Calculated properties

Compound & System & Functional & Distance from the F atom to its nearest neighbour, Sn (charge +1) [Å] & Displacement of the F atom from the lattice site (charge +1) [Å] \\
\hline
romarchite (SnO) & F at the O position (FO) & HSE06 hybrid DFT & 2.36 & 0.01 \\